Simulation summary

A gain peak (mostly the twist of CH2 bonded to C and O) in the infrared difference spectrum (after less before, reacting groups only, field normal to the surface, 20 cm-1 line width) of the step O-HfCl3* + glycol → O-HfCl2(OCH2CH2OH)* + HCl (earlier: HfCl4 binds at O-H and loses Cl as HCl) on hydroxylated α-cristobalite SiO₂(101) (single silanols, 4.9 OH/nm²) (1.6 nm² cell) was studied in r2SCAN+rVV10 (remark: not checked against measurements; the product may have lower forms), where its infrared intensity per cell of a single line as high as the gain peak equals 3.8 km/mol.
Within r2SCAN+rVV10, a gain peak (mostly the N-H stretch of hydrogen-bonded NH bonded to two Si) in the infrared difference spectrum (after less before, reacting groups only, field normal to the surface, 20 cm-1 line width) of the step N-H* + Si(nPr)(OMe)3 → N-Si(nPr)(OMe)2* + MeOH on β-Si₃N₄(0001) with 6.0 NH₂/nm² and 6.0 NH/nm² (1.5 nm² cell) (remark: not checked against measurements; the product may have lower forms) is found to have an infrared intensity per cell of a single line as high as the gain peak of 50 km/mol.
Within r2SCAN+rVV10, a gain peak (mostly the scissor of BH2 bonded to Si) in the infrared difference spectrum (after less before, reacting groups only, field normal to the surface, 20 cm-1 line width) of the step BH3(g) → BH2* + H* (at two neighbouring top atoms (bare Si and bare Si)) on Si(111) surface with all other sites capped by H (1.2 nm² cell) (remark: not checked against measurements; the product may have lower forms) is found to have an infrared intensity per cell of a single line as high as the gain peak of 9.6 km/mol.
Within r2SCAN+rVV10, a gain peak (mostly the symmetric C-H stretch of CH3 bonded to Si) in the infrared difference spectrum (after less before, reacting groups only, field normal to the surface, 20 cm-1 line width) of the step SiHMe3 → SiMe3* + H* on clean Mo(110) (1.1 nm² cell) (remark: not checked against measurements; the product may have lower forms) is found to have an infrared intensity per cell of a single line as high as the gain peak of 9.6 km/mol.
A gain peak (mostly the bend of CH bonded to two C and Hf; the 4th highest in wavenumber of 4 such) in the infrared difference spectrum (after less before, reacting groups only, field normal to the surface, 20 cm-1 line width) of the step O-H* + HfCp2Cl2 → O-Hf(C5H5)2Cl* + HCl on hydroxylated (1̄11) surface of monoclinic HfO₂ with 2.3 terminal OH/nm² and 2.3 bridging OH/nm² (1.3 nm² cell) was studied in r2SCAN+rVV10 (remark: not checked against measurements; other bonds also changed, which the equation doesn't show; the product may have lower forms), where its infrared intensity per cell of a single line as high as the gain peak equals 12 km/mol.
Within r2SCAN+rVV10, a gain peak (mostly the O-H stretch of hydrogen-bonded OH bonded to three Ti; the higher in wavenumber of 2 such) in the infrared difference spectrum (after less before, reacting groups only, field normal to the surface, 20 cm-1 line width) of the step O-H* + MoO2Cl2 → O-MoO2Cl* + HCl on TiN(111), with a full layer of O in the places of the next N, and H on one O in three (0.9 nm² cell) (remark: not checked against measurements; an idealized termination; the product may have lower forms) is found to have an infrared intensity per cell of a single line as high as the gain peak of 9.1 km/mol.
A gain peak (mostly the scissor of CH2 bonded to C and Zn) in the infrared difference spectrum (after less before, reacting groups only, field normal to the surface, 20 cm-1 line width) of the step O-SiMe3* + ZnEt2 → O-ZnEt* + SiMe3Et (earlier: SiMe3(NMe2) binds at O-H and loses NMe2 as HNMe2) on hydroxyl-covered (0001) face of alpha-Al₂O₃ with 15.3 bridged OH groups/nm² (1.4 nm² cell) was studied in r2SCAN+rVV10 (remark: not checked against measurements; the product may have lower forms), where its infrared intensity per cell of a single line as high as the gain peak equals 2.5 km/mol.
A gain peak (mostly the symmetric C-H stretch of CH3 bonded to Al) in the infrared difference spectrum (after less before, reacting groups only, field normal to the surface, 20 cm-1 line width) of the step O-H* + AlMe3 → O-AlMe2* + CH4 on a-InGaZnO₄ surface at a coverage of 6.9 OH/nm² (1.2 nm² cell) was studied in r2SCAN+rVV10 (remark: not checked against measurements; one small patch, and a learned potential made the glass; the product may have lower forms), where its infrared intensity per cell of a single line as high as the gain peak equals 5.5 km/mol.
Within r2SCAN+rVV10, a gain peak (mostly the bend of CH bonded to two C, Pt and Ru; the higher in wavenumber of 2 such) in the infrared difference spectrum (after less before, reacting groups only, field normal to the surface, 20 cm-1 line width) of the step Pt(MeCp)Me3 → C9H15Pt* + H* (Pt(MeCp)Me3 dissociates at a C-H bond of the ring's methyl) on bare Ru(0001) (1.0 nm² cell) (remark: not checked against measurements; the product may have lower forms) is found to have an infrared intensity per cell of a single line as high as the gain peak of 1.3 km/mol.
Within r2SCAN+rVV10, a gain peak (mostly the C-H stretch of CH bonded to two C and W) in the infrared difference spectrum (after less before, reacting groups only, field normal to the surface, 20 cm-1 line width) of the step aniline → NHPh* + H* (aniline dissociates at a bond to H) on clean W(110) (1.1 nm² cell) (remark: not checked against measurements; the product may have lower forms) is found to have an infrared intensity per cell of a single line as high as the gain peak of 1.4 km/mol.
Within r2SCAN+rVV10, a gain peak (mostly the antisymmetric C-H stretch of CH3 bonded to N; the lower in wavenumber of 2 such) in the infrared difference spectrum (after less before, reacting groups only, field normal to the surface, 20 cm-1 line width) of the step Si-H* + Hf(NMe2)4 → Si-Hf(NMe2)3* + HNMe2 on 4H-SiC(0001), with one H on each top Si atom (1.0 nm² cell) (remark: not checked against measurements; the product may have lower forms) is found to have an infrared intensity per cell of a single line as high as the gain peak of 130 km/mol.
Within r2SCAN+rVV10, a gain peak (mostly the Ge-H stretch of GeH3 bonded to Si) in the infrared difference spectrum (after less before, reacting groups only, field normal to the surface, 20 cm-1 line width) of the step GeH4(g) → GeH3* + H* (at the two atoms of one dimer (bare Si and bare Si)) on clean Si₀.₇₅Ge₀.₂₅(001) (2 × 1) (2.4 nm² cell) (remark: not checked against measurements; the product may have lower forms) is found to have an infrared intensity per cell of a single line as high as the gain peak of 34 km/mol.